First-principles data

compound & symmetry & system & method & remark & computed energy band gap [eV] & measured \\
\hline
CuPt$_3$ & - & film with its surfaces parallel to the (110) planes, about 10 Å thick ({100} on the underlying cubic axes), with Pd for the outermost Pt & HSE06 hybrid DFT & - & 0.0 & - \\
Cu$_4$BaP$_2$ (110) surface & C2/m & 3.8 Å film & DFT (PBEsol) & - & 0.0 & - \\
PdCo3SiGe3 & Cm & - & HSE12s & - & 0.0 & - \\
BaSr3Ca4Bi4S2 & Amm2 & - & HSE06 hybrid DFT & - & 1.2 & - \\
SrPtGa3 & I4mm & (100) surface, 10.9 Å film & HSE06 hybrid DFT & - & 0.0 & - \\
AgPd$_4$ & Immm & - & HSE06 hybrid DFT & - & 0.0 & - \\
Rb4KF5 & I4/m & (100) surface, 8.8 Å film & HSE06 hybrid DFT & - & 6.3 & - \\
MgLuAlO4 & R3m & (11-20) surface, 6.7 Å film & HSE06 hybrid DFT & - & 4.9 & - \\
SnZrScC (10$\bar{1}$0) surface & P6$_3$mc & 11.6 Å film & r2SCAN meta-GGA & - & 0.0 & - \\
Sc6Sb5Te & C2/m & (010) surface, 12.3 Å film & r2SCAN meta-GGA & - & 0.0 & - \\
Zr$_2$Sb & I4/mmm & - & HSE06 hybrid DFT & - & 0.0 & - \\
half-Heusler HfRhAs & F-43m & (110) surface, 12.7 Å film & DFT (PBEsol) & - & 0.0 & - \\
MoRh$_2$O$_6$ (001) surface & P4$_2$/mnm & 9.0 Å film & r2SCAN meta-GGA & - & 0.0 & - \\
Zr4TaC4 & I4/m & (100) surface, 3.6 Å film & HISS & - & 0.0 & - \\
AlGa$_2$Mn$_3$ (100) surface & Cmmm & 3.8 Å film & HSE06 hybrid DFT & - & 0.0 & - \\
NiCo$_5$ (10$\bar{1}$0) surface & P$\bar{6}$2m & 14.8 Å film & HSE06 hybrid DFT & - & 0.0 & - \\
Ba$_4$As$_2$S & Fd$\bar{3}$m & - & PBEsol+D3(BJ) & - & 0.9 & - \\
Cu6Zn & R-3 & - & HSE06 hybrid DFT & - & 0.0 & - \\
Rh$_5$W (10$\bar{1}$0) surface & P$\bar{6}$2m & 16.3 Å film & HSE06 hybrid DFT & - & 0.0 & - \\
RaO (11$\bar{2}$0) surface & P6$_3$/mmc & 3.9 Å film & r²SCAN+SOC & - & 1.4 & - \\
PuSF & P4/nmm & - & BEEF-vdW & doubtful & 0.0 & - \\
ZrLaTe$_3$ (110) surface & C2/m & 7.8 Å film & HSE06 hybrid DFT & - & 0.4 & - \\
CdPbP2 & I-42d & - & HSEsol & - & 0.0 & - \\
Sr4Ag4TeS3Br4 & I4mm & - & HSE06 hybrid DFT & - & 1.7 & - \\
LiN$_3$ (11$\bar{2}$0) surface & R$\bar{3}$m & 6.5 Å film & r2SCAN meta-GGA & - & 4.4 & - \\
Cu$_2$MgSiS$_4$ & I$\bar{4}$2m & - & DFT-LDA & - & 1.6 & Cu2MgSiS4 (orthorhombic, Pmn21): band gap = 3.2 eV \\
ordered Al$_{0.4}$Ga$_{0.6}$P & Imm2 & - & DFT-LDA & - & 1.5 & - \\
Mo$_3$Nb (110) surface & Fm$\bar{3}$m & 8.9 Å film & HSE06 hybrid DFT & - & 0.0 & - \\
CuHf$_2$Ge & - & film with its surfaces parallel to the (010) planes, about 8 Å thick (on the ordered crystal's own axes), with Au for the outermost Cu & HSE06 hybrid DFT & - & 0.0 & - \\
Ir$_8$Mo & I4/mmm & - & r²SCAN+SOC & - & 0.0 & - \\
Ba2Sr8Mg & C2/m & - & HSEsol & - & 0.0 & - \\
GaRh$_2$YSi & P4/nmm & - & HSE06 hybrid DFT & - & 0.0 & - \\